Simulation summary

Formula, Space group, Case, Functional, Calculated electronic band gap [eV]
RuO4, I-42m, at 1.5 GPa, MN12-SX, 3.8
CsK₂SbO₄, I4̄2m, at 5 GPa, HSE06 hybrid DFT, 4.8
Ba₄SSe₃, R3̄m, -, r2SCAN+D4, 2.4
MgGeSnS₃, P3m1, -, GLLB-SC, 0.7
Al₂BAs₃, Imm2, -, PBEsol+D3, 0.6
BaCu2GaS4, I-42m, -, MS-PBEl, 0.0
InAl₃BAs₅, R3m, -, PBE0, 0.9
titanium chromium nitride (TiCrN), P4/nmm, -, optB86b-vdW, 0.0
Sn₂Cd₃SSe₄, Imm2, -, r2SCANh, 2.4
GaCl2I, C2/m, at 3 GPa, HSE06+D3, 4.1
SbNO, P32, -, AM05, 1.0
sodium silver hafnium selenide (NaAg₃HfSe₄), P4̄3m, -, evGW0@r2SCAN, 2.2
intermetallic Pt₅Pb, Cmmm, -, r2SCAN meta-GGA, 0.0
Ti3WIn2, P4/mmm, -, HSE06 hybrid DFT, 0.0
cesium potassium gold phosphide (CsKAuP), P2₁/m, at 1 GPa, DFT-LDA, 0.7
Li₆AsP, P6̄m2, -, LDA+SOC, 0.5